First-principles data

## ZnAu3(111) slab (Pm-3m, cubic), t_film = 7.0 Å
DFT (PBEsol) results
remark: doubtful: the k-mesh, or the interpolation on it, may be too coarse
mean density of states in a window of roughly ±0.2 eV centred on E_F: 0.343 states/eV per atom